Formula	Space group	Case	Theory	Remark	Energy of formation [eV]
TaVSi	P-62m	neutral V-on-Ta antisite, 27-atom cell, from the pure elements	WC	doubtful: it includes the strain energy of another functional's geometry	0.59